DFT results

formula  space group  system  theory  remark  result
ordered Sr1.75Ca0.25Sb0.5As0.5  C2  middle pair  MS-PBEl  doubtful: it includes the strain energy of another functional's geometry  pair interaction energy E_int (negative values indicate attraction) -0.013 eV
LaY3Ag2 intermetallic  P4/mmm  (110) facet, 10.1 Å film  vdW-DF3-opt1  -  vacuum work function 3.31 eV